Calculated properties

| Crystal | Space group | System | Theory | Average nearest-neighbor distance [angstrom] | z_max − z_min of the slab's atomic positions [angstrom] | Shortest interatomic distance [angstrom] |
|---|---|---|---|---|---|---|
| Pb4CdTe5 | I4/m | (110) surface, 14.2 Å film | r2SCAN | 3.002 | 12.39 | 2.845 |